Calculated properties

Task: estimate the r²SCAN result for Ca on Zr's site next to N on O's site in monoclinic ZrO2 [P21/c] (charge +3, at a 3-fold site of O, C1 symmetry) (remark: the structure may be metastable in r2SCAN).
Answer: ⟨d(N–O)⟩ over 2 O neighbors of the defect N 1.263 Å and net μ_spin 0 μB

Q: What does HSE06 at r²SCAN's lattice give for the N–Al complex (N_O–Al_Ge) in rutile germanium(IV) oxide [P42/mnm, no. 136] (C1 geometry, q = +4) (remark: the defect has a further local mode, which wasn't calculated; further local modes may be missing)?
A: The ⟨d(N–O)⟩ over 2 O neighbors of the defect N is 1.250 Å and the ⟨d(Al–O)⟩ over 3 O neighbors of the defect Al is 1.733 Å.